First-principles data

cesium praseodymium zinc telluride CsPrZnTe3 in Cmcm | r²SCAN+rVV10 and r²SCAN | strongest infrared line 106 cm-1 | strongest infrared line's intensity 343 km/mol | total infrared intensity 913 km/mol | highest polar longitudinal frequency 192 cm-1
ordered LiTa0.5Nb0.5O3 in R3 | r2SCAN | Frohlich mass (hole) 2.4 m_e | Frohlich mass (electron) 2.7 m_e
silver chromium zirconium sulfide AgCrZrS4 in P2/m | r2SCAN | vibrational free energy (50 K) 37 meV/atom | vibrational free energy (100 K) 33 meV/atom | vibrational free energy (200 K) 16 meV/atom | vibrational free energy (298 K) -12 meV/atom | vibrational free energy (600 K) -138 meV/atom | vibrational free energy (1000 K) -364 meV/atom
AlGaMgTeSe3 in P1 | r²SCAN+rVV10 | mean phonon frequency (Mg) 238 cm-1 | mean phonon frequency (Ga) 173 cm-1 | mean phonon frequency (Al) 307 cm-1 | mean phonon frequency (Te) 108 cm-1 | mean phonon frequency (Se) 143 cm-1